First-principles data

Formula	Space group	System	Functional	Remark	Result
the gas-phase ion-pair formation e⁻ + BCl2(NHtBu) → BCl(NHtBu)⁺ + Cl⁻ + e⁻	-	-	PBE0-D3(BJ)//ωB97X-D3(BJ)	not checked against measurements	thermochemical onset at 0 K 7.82 eV
disilicon dinitride oxide (Si2N2O)	No. 36	B incorporated on the Si sublattice, charge 0, spin 1/2, about C1 symmetry, nucleus: N with 1 B at 1.56 Å and 2 Si at 1.72 Å, 2.6 Å from the atom with the most spin	r2SCAN on HSE06 geometries	in a test radical the isotropic part was over 25% off the all-electron value	a_iso(¹⁴N) 3.10 MHz; nitrogen-14 anisotropic hyperfine parameter (A∥ − a)/2 3.90 MHz
RuAl	Pm-3m	Pt on Al's site at the top of the slip by [001] on (110)	r2SCAN	not checked against measurements; the reference site may not be converged; this method probably overstates the magnetism; the straight path's top, though a path that relaxes sideways is lower	E_seg at the site nearest the fault plane, negative for binding 0.846 eV; E_seg at the most stable site near the fault, negative for binding -0.097 eV
gaseous Sb(OH)3	-	name: trihydroxoantimony	ωB97M-V//ωB97X-D3(BJ)	-	energy change of the cation on relaxation from the neutral geometry -0.66 eV